DFT results

BiGaNiIr in Pmn21, No. 31, (100) surface, 7.8 Å thick film; r2SCAN+rVV10; work function Φ: 4.38 eV
lead zirconate titanate 50/50 in I4mm, No. 107, Br incorporated on the O sublattice (Br_O) (site 2 of 3), on 1 of 18 sublattice sites; HSE06 (remark: doubtful); total spin magnetic moment of the cell: 1 μB